Sc8AsSe4S3 in R-3m; r²SCAN; mean Bader charge (Sc) 1.61 e; mean Bader charge (As) -1.89 e; mean Bader charge (Se) -1.46 e; mean Bader charge (S) -1.72 e
MnNi₄Al in No. 12; r²SCAN; mean Bader charge (Mn) 0.50 e; mean Bader charge (Ni) -0.60 e; mean Bader charge (Al) 1.91 e
SrPt4As6 in C2/c; r²SCAN; mean Bader charge (Sr) 1.48 e; mean Bader charge (Pt) -0.52 e; mean Bader charge (As) 0.10 e
Lu₅In₃ in No. 193; r²SCAN; mean Bader charge (Lu) 1.24 e; mean Bader charge (In) -2.07 e
Sc2Ti4In3C3 in C2/c; r²SCAN; mean Bader charge (Sc) 1.60 e; mean Bader charge (Ti) 1.49 e; mean Bader charge (In) -0.91 e; mean Bader charge (C) -2.14 e
La2SnSb in Cmcm; r2SCAN+rVV10; mean Bader charge (La) 1.46 e; mean Bader charge (Sn) -1.25 e; mean Bader charge (Sb) -1.66 e
LuBi(BO₃)₂ in No. 148; r²SCAN; mean Bader charge (Lu) 2.29 e; mean Bader charge (Bi) 2.08 e; mean Bader charge (B) 2.41 e; mean Bader charge (O) -1.53 e
ScAl₂Si in No. 139; r²SCAN; mean Bader charge (Sc) 1.35 e; mean Bader charge (Al) -0.01 e; mean Bader charge (Si) -1.33 e
Cr3Pd12Cu in P4/mmm; r²SCAN; mean Bader charge (Cr) 1.03 e; mean Bader charge (Pd) -0.28 e; mean Bader charge (Cu) 0.30 e
NaLa2CuS4 in Cmcm; r2SCAN+rVV10; mean Bader charge (Na) 0.90 e; mean Bader charge (La) 1.87 e; mean Bader charge (Cu) 0.43 e; mean Bader charge (S) -1.27 e
Li₂Pd in No. 191; r²SCAN; mean Bader charge (Li) 0.84 e; mean Bader charge (Pd) -1.69 e
Sr₄SeBr₆ in No. 137; r2SCAN+rVV10; mean Bader charge (Sr) 1.59 e; mean Bader charge (Se) -1.47 e; mean Bader charge (Br) -0.81 e
Hf₂Ni₃Au in No. 99; r²SCAN; mean Bader charge (Hf) 1.61 e; mean Bader charge (Ni) -0.71 e; mean Bader charge (Au) -1.08 e
Ru2RhAl3 in P4/mmm; r²SCAN; mean Bader charge (Ru) -2.16 e; mean Bader charge (Rh) -1.91 e; mean Bader charge (Al) 2.08 e
Mg₅In₂Ga in No. 139; r²SCAN; mean Bader charge (Mg) 1.23 e; mean Bader charge (In) -1.32 e; mean Bader charge (Ga) -3.50 e
TmMo₂O₇F in No. 13; r²SCAN; mean Bader charge (Tm) 2.34 e; mean Bader charge (Mo) 2.82 e; mean Bader charge (O) -1.03 e; mean Bader charge (F) -0.79 e
MgZr₄C₃ in No. 166; r²SCAN; mean Bader charge (Zr) 1.59 e; mean Bader charge (C) -2.10 e
Cu6AuSi2 in C2/m; r²SCAN; mean Bader charge (Cu) 0.05 e; mean Bader charge (Au) -0.62 e; mean Bader charge (Si) 0.17 e
Mn2HfS4 in P4122; r²SCAN; mean Bader charge (Mn) 1.27 e; mean Bader charge (Hf) 2.28 e; mean Bader charge (S) -1.21 e
BaMg₂O₃ in No. 71; r²SCAN; mean Bader charge (Ba) 1.50 e; mean Bader charge (Mg) 1.73 e; mean Bader charge (O) -1.65 e
C₁₂H₁₀Cl₃P in No. 15; r2SCAN+rVV10; mean Bader charge (C) -0.13 e; mean Bader charge (H) 0.08 e; mean Bader charge (P) 2.46 e; mean Bader charge (Cl) -0.56 e
Ti₄InGaN₂ in No. 187; r²SCAN; mean Bader charge (Ti) 1.43 e; mean Bader charge (In) -0.86 e; mean Bader charge (Ga) -1.02 e; mean Bader charge (N) -1.93 e
aluminate sodalite Cd₄Al₆O₁₂Te; r²SCAN; mean Bader charge (Cd) 1.16 e; mean Bader charge (Al) 2.57 e; mean Bader charge (O) -1.62 e; mean Bader charge (Te) -0.60 e
Sc₂RuAu in No. 123; r²SCAN; mean Bader charge (Sc) 1.58 e; mean Bader charge (Ru) -1.49 e; mean Bader charge (Au) -1.67 e